Simulation summary

Formula & Symmetry & Case & Theory & Remark & Result \\
\hline
germanium diselenide & I-42d & under biaxial strain of +2.4% in the (001) plane & HSE06 hybrid DFT & - & electron effective mass m* 0.73 m_e \\
CrHf$_6$Sn$_2$ & P-62m & - & GGA-PBEsol & doubtful: two programs disagree under PBEsol & extinction coefficient κ (λ = 589 nm) 2.942 \\
Fe6Co2PtNi & P4mm & - & r2SCAN meta-GGA & - & total magnetic moment per atom 2.24 μB/atom \\
CaGaOY$_2$ & P4/mmm & - & r2SCAN meta-GGA & - & enthalpy of formation -1.55 eV per atom \\
Hf$_5$MoNi$_4$ & P4/mmm & - & SevenNet-l3i5 (machine-learned potential) & - & frequency of the lowest Γ-point optical mode (negative values denote imaginary frequencies) 32.21 cm-1 \\
Ga$_3$Ir$_5$ & Cmmm & - & MACE-MPA-0 (machine-learned potential) & - & enthalpy of formation -0.23 eV per atom \\
C$_{14}$H$_{18}$Ag$_2$Cl$_4$P$_2$ & C2/m & - & HISS & - & calculated minimum direct band gap 1.073 eV \\
LiAgC2 & P-6m2 & - & r2SCAN meta-GGA & - & G$_{Hill}$ 19.21 GPa; aggregate Young's modulus Y (VRH) 50.34 GPa; C$_{11}$ 37.08 GPa; C$_{12}$ 21.81 GPa; C$_{13}$ 3.82 GPa \\
RbPbCl3 & R-3 & -0.8% biaxial strain in the (11-20) plane & HSE06 hybrid DFT & - & volume per atom 37.0 A^3/atom \\
Mg3Zr2TaZn3Sn3 & P-1 & P-1 order with 56% unlike pairs & PET-OMAD-S (machine-learned potential) & - & volume per atom 18.6 A^3/atom \\
CrIr$_5$ & Cmmm & ferromagnetic alignment & PBEsol+SOC & - & maximum local spin moment 1.186 Bohr magnetons; magnitude of the largest atomic orbital magnetic moment 0.064 Bohr magnetons \\
IrMnRhV & Pmmm & under biaxial strain of +3% in the (001) plane & GGA-PBEsol & doubtful & volume per atom 13.3 A^3/atom \\